{"compound": "monoclinic Al6As3PSb2", "space_group": "C2, no. 5", "method": "DFT-PBEsol", "heat of formation [eV/atom]": -0.31}
{"compound": "rhombohedral GeSe", "space_group": "R3m", "system": "sheet, 1 layer", "method": "DFT (LDA)", "heat of formation [eV/atom]": -0.06}
{"compound": "rhombohedral GeTiO3", "space_group": "R-3, no. 148", "system": "2D sheet, 1 monolayer", "method": "DFT (LDA)", "remark": "doubtful: it includes the strain energy of another functional's geometry", "heat of formation [eV/atom]": -2.51}
{"compound": "hexagonal ordered Ta0.5Nb0.5C", "space_group": "P-6m2, no. 187", "method": "DFT-PBEsol", "heat of formation [eV/atom]": -0.23}
{"compound": "SrCaGe", "space_group": "Pnma", "method": "vdW-DF-C09", "heat of formation [eV/atom]": -0.77}
{"compound": "rhombohedral SnCdTe3", "space_group": "R3m, no. 160", "method": "DFT-PBE", "heat of formation [eV/atom]": -0.17}
{"compound": "InGa4Al3SbAs7", "space_group": "Pm", "method": "PET-OMat-S (machine-learned potential)", "heat of formation [eV/atom]": -0.32}
{"compound": "monoclinic ZnCd4MgSe6", "space_group": "Pm, no. 6", "method": "revTPSS", "remark": "doubtful: it includes the strain energy of another functional's geometry", "heat of formation [eV/atom]": -0.66}
{"compound": "RuCuAl4", "space_group": "R-3m", "method": "DFT-PBE", "heat of formation [eV/atom]": -0.26}
{"compound": "monoclinic ordered Sn0.2Si0.1Ge0.7", "space_group": "Cm, no. 8", "method": "DFT-PBEsol", "heat of formation [eV/atom]": 0.04}
{"compound": "Ta3NbO10", "space_group": "Cm", "method": "SevenNet-l3i5 (machine-learned potential)", "heat of formation [eV/atom]": -2.76}
{"compound": "tetragonal WGeSi", "space_group": "I4mm, no. 107", "method": "DFT-PBEsol", "heat of formation [eV/atom]": -0.21}
{"compound": "SiSeS", "system": "2D sheet", "method": "PET-OMAD-S (machine-learned potential)", "heat of formation [eV/atom]": -0.54}
{"compound": "monoclinic ordered ScGe2Ta0.5Nb0.5O8", "space_group": "C2, no. 5", "method": "DFT-PBE", "remark": "doubtful: it includes the strain energy of another functional's geometry", "heat of formation [eV/atom]": -2.29}
{"compound": "orthorhombic WTaSi4", "space_group": "Cmmm, no. 65", "method": "MACE-MPA-0 (machine-learned potential)", "heat of formation [eV/atom]": -0.37}
{"compound": "monoclinic Hg2Cd4SeSTe4", "space_group": "C2, no. 5", "method": "DFT-r2SCAN", "heat of formation [eV/atom]": -0.46}
{"compound": "hexagonal ZnPbSSe", "space_group": "P6_3mc, no. 186", "method": "PET-MAD-S 1.6 (machine-learned potential)", "heat of formation [eV/atom]": -0.69}
{"compound": "monoclinic Ti3SeS2", "space_group": "Cm, no. 8", "method": "PET-MAD-S 1.6 (machine-learned potential)", "heat of formation [eV/atom]": -1.54}
{"compound": "antifluorite potassium hexachloroplatinate(IV)", "method": "DFT-PBE", "remark": "doubtful: it includes the strain energy of another functional's geometry", "heat of formation [eV/atom]": -1.26, "observed": "formation enthalpy -1259 kJ/mol (298 K)"}
{"compound": "cristobalite-like boron phosphate", "method": "RPBE", "remark": "doubtful: it includes the strain energy of another functional's geometry", "heat of formation [eV/atom]": -2.13}
{"compound": "tetragonal NiCo2Fe3", "space_group": "P4/mmm, no. 123", "method": "DFT-PBEsol", "remark": "doubtful: it includes the strain energy of another functional's geometry", "heat of formation [eV/atom]": 0.04}
{"compound": "Au4Pb2As2PSb", "space_group": "Cm", "method": "DFT-PBE", "heat of formation [eV/atom]": 0.12}
{"compound": "YGaAlN3", "space_group": "P21", "method": "SevenNet-0 (machine-learned potential)", "heat of formation [eV/atom]": -1.14}
{"compound": "TaVMoWO11", "space_group": "R3m", "method": "r2SCAN+rVV10", "remark": "doubtful: it includes the strain energy of another functional's geometry", "heat of formation [eV/atom]": -2.41}